Calculated properties

crystal & functional & remark & rate per path of descending the step by exchange (25 °C) [s⁻¹] & rate per path of descending the step by exchange (100 °C) [s⁻¹] & rate per path of descending the step by exchange (250 °C) [s⁻¹] & rate per path of descending the step by exchange (400 °C) [s⁻¹] \\
\hline
Ti monomer at a close-packed step on Cu(100) & transition-state theory on PBEsol with r2SCAN+rVV10's prefactor & the same calculation in r2SCAN+rVV10 missed its lab check on barriers; the prefactor is assumed, and may be tenfold off & 2.3e+06 & 4e+07 & 1e+09 & 6.3e+09 \\